Calculated properties

Calculations on In5GaSb6 (indium gallium antimonide) [P3m1, no. 156] with B3PW91 yield a computed direct band gap of 0.372 eV.
Calculations on Mg3La3Cu2AuZn3 [Imm2] with r2SCAN+SOC yield a D(E) averaged from about 0.4 eV below to about 0.4 eV above EF of 0.521 states/eV per atom.
When unstrained SnO2 (P42/mnm) is measured, the band gap is 3.6 eV (bulk). Calculations on SnO2 (tin oxide) [Pbca, no. 61] (+1% biaxial strain in the (001) plane) with DFT-r2SCAN yield a computed bandgap energy of 1.41 eV.
With HISS, we obtain for Nb2W3Mo4 intermetallic [P-3m1, no. 164] (+1% biaxial strain in the (0001) plane) a D(E) averaged from about 0.2 eV below to about 0.2 eV above EF of 0.280 states/eV per atom, an energy difference ΔE with respect to the unstrained lattice of 4.351 meV/atom and an avg. in-plane stress (+ = tension) of 4.389 GPa.
With DFT-r2SCAN, we obtain for Zr2Te3SeCl4 [Cm] (remark: without LO-TO splitting) a top zone-centre optical mode of 279 cm^-1.
With PBEsol+D3(BJ), we obtain for Cs2InBr5 [P4/mmm] a volume of 37.0 Å³ per atom.
Calculations on YScCu2Ge2 [P3m1] (on the lattice of YScAu2Ge2) with HSE12s+SOC yield a D(E) averaged from about 0.2 eV below to about 0.2 eV above EF of 0.130 states/eV per atom.
Calculations on CaGe2Si2 [P63/mmc] with HISS yield a computed bandgap energy of 0.00 eV.